{"compound": "atomic Sb on a single SnS2 sheet (1T polytype, isolated adatom)", "method": "r²SCAN+rVV10", "remark": "may depend on the cell and k-mesh", "nearest S neighbor distance at the minimum-energy binding site [Å]": 2.45, "z_ad − z_top(clean) at the lowest-energy site [Å]": 1.75, "Bader charge at the most stable site [e]": 0.73, "size of the adatom's Hirshfeld spin moment at its lowest-energy binding site [Bohr magnetons]": 0.05}
{"compound": "single Ir adatom on a MoS2 monolayer", "method": "r²SCAN+rVV10", "nearest S neighbor distance at the minimum-energy binding site [Å]": 2.21, "z_ad − z_top(clean) at the lowest-energy site [Å]": 1.14, "Bader charge at the most stable site [e]": 0.20, "size of the adatom's Hirshfeld spin moment at its lowest-energy binding site [Bohr magnetons]": 0.57}
{"compound": "a single Au adatom on monolayer WS2 under 3% of biaxial tension", "method": "r²SCAN+rVV10", "nearest S neighbor distance in the transition-state geometry of the most favorable hop [Å]": 2.64, "height above the topmost atom of the clean surface at the saddle point of the lowest-barrier hop [Å]": 2.03, "Bader charge in the transition state (TS) of the easiest hop [e]": 0.00, "magnitude of the adatom's Hirshfeld magnetic moment (spin only) at the easiest hop's transition state [Bohr magnetons]": 0.59}
{"compound": "atomic Sb on a single ZrS2 sheet (1T polytype, isolated adatom)", "method": "r²SCAN+rVV10", "nearest S neighbor distance at the minimum-energy binding site [Å]": 2.42, "z_ad − z_top(clean) at the lowest-energy site [Å]": 1.90, "Bader charge at the most stable site [e]": 0.38, "size of the adatom's Hirshfeld spin moment at its lowest-energy binding site [Bohr magnetons]": 0.81}
{"compound": "atomic Pt on a single HfS2 sheet (1T polytype, isolated adatom)", "method": "r²SCAN+rVV10", "nearest S neighbor distance in the transition-state geometry of the most favorable hop [Å]": 2.22, "height above the topmost atom of the clean surface at the saddle point of the lowest-barrier hop [Å]": 0.29, "Bader charge in the transition state (TS) of the easiest hop [e]": -0.25, "magnitude of the adatom's Hirshfeld magnetic moment (spin only) at the easiest hop's transition state [Bohr magnetons]": 0.00}